Computed values

Crystal, Case, Functional, Remark, Result
"GaN (10-10) surface, otherwise clean", "reaction In(CH3)3(g) + NH2* → NH(In(CH3)2)* + CH4(g) (exchange with a surface group; the two bonds swap partners) at a surface Ga atom, a neighbouring N bears H, 1.32 nm² cell", r2SCAN+rVV10, other bonds change too, "ZPE(TS) − ZPE(initial state of the path) -0.19 eV; zero-point vibrational contribution to the energy of the activated complex, relative to the separated reactants -0.06 eV; zero-point energy correction to the reaction energy from the separated reactants to the separated products 0.03 eV"
otherwise hydrogen-terminated Si(001) 2x1 surface, "reaction B2H6(g) → BH3* + BH3(g) (dissociative adsorption; one BH3 stays on the C atom) at the two atoms of one dimer (bare Si and bare C), 2.36 nm² cell", r2SCAN+rVV10, the saddle covers only part of the step, "ΔZPE‡ (transition state minus adsorbed state) -0.02 eV; zero-point vibrational contribution to the energy of the activated complex, relative to the separated reactants 0.00 eV"
2×1 reconstruction of the clean Ge(001) surface, "reaction C2H2(g) → C2H2* (addition to dangling bonds; one C atom bonds to each site) at the two atoms of one dimer (bare Ge and bare Ge), 2.56 nm² cell", r2SCAN+rVV10, -, "ΔZPE‡ (transition state minus adsorbed state) -0.02 eV; zero-point vibrational contribution to the energy of the activated complex, relative to the separated reactants 0.01 eV; ΔE_ZPE of adsorption, prior to reaction 0.02 eV; ΔE_ZPE of the product state, referenced to the separated reactants 0.12 eV"
low-cristobalite SiO2(101) with 4.9 single silanol groups per square nanometre, "reaction O-SiMe2(NMe2)* + NH2 → O-SiMe(NMe2)(CH2)* + NH3 (hydrogen abstraction by a radical; following O-H* + SiMe2(NMe2)2 → O-SiMe2(NMe2)* + HNMe2; the grafted Si is bonded to one O of the surface), 1.63 nm² cell", r2SCAN+rVV10, -, "ΔZPE‡ (transition state minus adsorbed state) -0.08 eV; zero-point vibrational contribution to the energy of the activated complex, relative to the separated reactants -0.02 eV; ΔE_ZPE of adsorption, prior to reaction 0.06 eV; zero-point energy correction to the reaction energy from the separated reactants to the separated products 0.05 eV"
"Si(100)(2×1)-H, one H atop each dimer atom", "etch step (*Ge)2(*GeH)SiH + HCl(g) → (*Ge)2SiHCl + *GeH2 (HCl breaking the Si-Ge dimer bond; Ge in place of three of the site's Si neighbours), 1.18 nm² cell", r2SCAN+rVV10, -, "zero-point energy correction to the activation barrier, relative to the adsorbed state -0.04 eV; zero-point contribution to the energy of the transition state above the separated reactants -0.03 eV; zero-point vibrational energy correction to the adsorption energy before reaction 0.01 eV; zero-point contribution to the reaction energy, referenced to the separated reactants and taken to the product 0.06 eV"
otherwise hydrogen-terminated Si(001) 2x1 surface, "reaction Si2H6(g) → SiH3* + SiH3* (dissociative adsorption; SiH3 goes to the Si atom and SiH3 to the Sn atom) at the two atoms of one dimer (bare Si and bare Sn), 2.36 nm² cell", r2SCAN+rVV10, -, "ΔZPE‡ (transition state minus adsorbed state) 0.01 eV; zero-point vibrational contribution to the energy of the activated complex, relative to the separated reactants 0.04 eV; ΔE_ZPE of adsorption, prior to reaction 0.03 eV"
hydroxyl-covered α-Al2O3(0001) surface bearing 15.3 bridging OH groups nm⁻², "reaction O-H* + Ru(EtCp)(dmpd) → O-Ru(EtCp)* + Hdmpd (first ligand exchange; dmpd = 2,4-dimethylpentadienyl), 1.37 nm² cell", r2SCAN+rVV10, the saddle covers only part of the step, "ΔZPE‡ (transition state minus adsorbed state) -0.06 eV; zero-point vibrational contribution to the energy of the activated complex, relative to the separated reactants -0.05 eV"
"stepped silicon (001)-(2×1) surface, rebonded SB edge structure, all other surface sites capped by H", "reaction AsH3(g) → AsH2* + H* (dissociative adsorption) at two neighbouring rebonded atoms at a step's foot (bare Ge and bare Ge), 4.73 nm² cell", r2SCAN+rVV10, -, "ΔZPE‡ (transition state minus adsorbed state) -0.08 eV; zero-point vibrational contribution to the energy of the activated complex, relative to the separated reactants -0.02 eV; ΔE_ZPE of adsorption, prior to reaction 0.06 eV; ΔE_ZPE of the product state, referenced to the separated reactants 0.05 eV"
"NH2/NH-terminated β-Si3N4(0001) (6.0 NH2 nm⁻², 6.0 NH nm⁻²)", "reaction N-AlMe2* + NH3 + NH3 → N-AlMe(NH2)* + CH4 + NH3 (co-reactant's ligand exchange; following N-H* + AlMe3 → N-AlMe2* + CH4; the grafted Al is bonded to one N and two NH2 of the surface), 1.50 nm² cell", r2SCAN+rVV10, -, "ΔZPE‡ (transition state minus adsorbed state) -0.11 eV; zero-point vibrational contribution to the energy of the activated complex, relative to the separated reactants 0.05 eV; zero-point correction to the co-adsorption energy of both molecules before reaction 0.16 eV"
Si(001)-2×1 with H background coverage around the reaction site and one Sb surface atom at the nearest like site not bonded to that site, "reaction Cl* + H* → HCl(g) (recombinative desorption) at neighbouring atoms of two dimers in one row (Si-Cl and Si-H), no H on Sb, 2.36 nm² cell", r2SCAN+rVV10, -, "ΔE_ZPE of activation -0.08 eV; change in the reaction energy on including ZPE, with the products fully separated -0.08 eV"
bare AlN(10-10), "reaction SiMe3(NMe2) → SiMe3* + NMe2* (dissociative adsorption), 0.93 nm² cell", r2SCAN+rVV10, -, "ΔZPE‡ (transition state minus adsorbed state) -0.03 eV; zero-point vibrational contribution to the energy of the activated complex, relative to the separated reactants -0.03 eV; ΔE_ZPE of adsorption, prior to reaction -0.01 eV; ΔE_ZPE of the product state, referenced to the separated reactants -0.02 eV"
uncovered Rh(111) surface, "reaction Hf(NMe2)4 → Hf(NMe2)3* + NMe2* (dissociative adsorption), 0.99 nm² cell", r2SCAN+rVV10, crowded by its periodic images; r2SCAN+rVV10's magnetism here may be an artefact, "ΔZPE‡ (transition state minus adsorbed state) -0.03 eV; zero-point vibrational contribution to the energy of the activated complex, relative to the separated reactants -0.02 eV"
W(110) with 8.0×10¹⁴ O/cm² on its terrace, "etch step *WO + *O → WO2(g) (the W is an adatom, and takes O from the terrace), 1.13 nm² cell", r2SCAN+rVV10, -, ZPE correction to Ea -0.01 eV; ZPE correction to the reaction energy with products fully separated -0.03 eV
bare monoclinic HfO2(-111), "reaction HfCl4 → HfCl3* + Cl* (dissociative adsorption), 1.31 nm² cell", r2SCAN+rVV10, -, "ΔZPE‡ (transition state minus adsorbed state) 0.00 eV; zero-point vibrational contribution to the energy of the activated complex, relative to the separated reactants 0.03 eV; ΔE_ZPE of adsorption, prior to reaction 0.03 eV; ΔE_ZPE of the product state, referenced to the separated reactants 0.04 eV"
bare TiN(100) surface, "reaction SiMe3Cl → SiMe3* + Cl* (dissociative adsorption), 1.16 nm² cell", r2SCAN+rVV10, its electronic state is in doubt, "ΔZPE‡ (transition state minus adsorbed state) -0.04 eV; zero-point vibrational contribution to the energy of the activated complex, relative to the separated reactants -0.04 eV; ΔE_ZPE of adsorption, prior to reaction 0.00 eV"
H:InP(001)-2×2, "reaction Zn(CH3)2(g) + H* → ZnCH3* + CH4(g) (exchange with a surface group; the molecule's C atom bonds to the surface group's H atom, and the rest of the molecule stays on the surface) at a surface P atom, one H on each dimer, 1.39 nm² cell", r2SCAN+rVV10, -, "ΔZPE‡ (transition state minus adsorbed state) -0.07 eV; zero-point vibrational contribution to the energy of the activated complex, relative to the separated reactants -0.05 eV; ΔE_ZPE of adsorption, prior to reaction 0.02 eV; zero-point energy correction to the reaction energy from the separated reactants to the separated products 0.07 eV"
clean Si(001)-2×1, "reaction In (second layer) + Si (top layer) → In (top layer) + Si (second layer) (direct exchange between the top two layers; the two bonded atoms swap places directly, with no adatom or vacancy to help), 2.36 nm² cell", r2SCAN+rVV10, the surface rearranged as it relaxed, ΔE_ZPE of activation -0.04 eV; zero-point energy correction to the reaction energy 0.01 eV
Co(0001) with 4.8×10¹⁴ Br/cm² on its terrace, "etch step *CoBr + *Br → CoBr2(g) (the Co is an adatom, and takes Br from the terrace), 0.84 nm² cell", r2SCAN+rVV10, -, ZPE correction to Ea 0.00 eV